Simulation summary

trigonal La6RhCo2 in P-31m, (11-20) face, 7.0-Å-thick slab
functional: PBEsol
density of states within about 0.2 eV of the Fermi energy: 1.310 states/eV per atom

BaAu2InSn, (100) slab, ~9 Å thick, outermost Au replaced by Pd
functional: r2SCAN
remark: doubtful
density of states within about 0.2 eV of the Fermi energy: 0.699 states/eV per atom